First-principles data

Q: What does WC give for SiC3 [Imm2, No. 44] (remark: doubtful: it includes the strain energy of another functional's geometry)?
A: The energy of mixing from Si and C in the P63/mmc structure is 335.9 meV/atom.